First-principles data

thiospinel CuRh2S4
functional: r2SCAN+rVV10
bulk modulus B: 126 GPa